formula, case, functional, remark, Na 1s core-level shift with respect to Na_Zn in the -1 charge state [eV]
zinc-blende ZnS, "hydrogen interstitial next to substitutional sodium on the zinc site, charge 0, atom: Na with 6 S at 2.53 to 3.13 Å and 3 Zn at 2.84 Å, part of the defect", PBEsol ΔSCF on r²SCAN geometries, "such values missed their lab check, which had only other elements", 0.98